DFT results

Al(N(CH3)2)2(CH3O) adsorbed on Al-terminated D023-ZrAl3(110) was studied in detailed balance with unit sticking on optB88-vdW//rev-vdW-DF2 (remark: the same calculation in rev-vdW-DF2 missed its lab check on binding energies), where its log₁₀ of the desorption rate coefficient in s⁻¹ at 200 °C equals -14.6, its log₁₀ of the desorption rate coefficient in s⁻¹ at 300 °C equals -8.4 and its log₁₀ of the desorption rate coefficient in s⁻¹ at 400 °C equals -4.0.

Within detailed balance with unit sticking on RPBE//rev-vdW-DF2, NH₃ on Al/Cu-terminated η2-CuAl(001) (axis setting b < c < a) (remark: the same calculation in rev-vdW-DF2 missed its lab check on binding energies) is found to have a log₁₀ of the desorption rate coefficient in s⁻¹ at 200 °C of 8.5, a log₁₀ of the desorption rate coefficient in s⁻¹ at 300 °C of 9.7 and a log₁₀ of the desorption rate coefficient in s⁻¹ at 400 °C of 10.5.

surface-bound N₂ on aluminum-terminated Ni₂Al₃(101̄1) was studied in detailed balance with unit sticking on r2SCAN+rVV10//rev-vdW-DF2 (remark: the same calculation in rev-vdW-DF2 missed its lab check on binding energies), where its log₁₀ of the desorption rate coefficient in s⁻¹ at 200 °C equals 2.7, its log₁₀ of the desorption rate coefficient in s⁻¹ at 300 °C equals 5.2 and its log₁₀ of the desorption rate coefficient in s⁻¹ at 400 °C equals 6.9.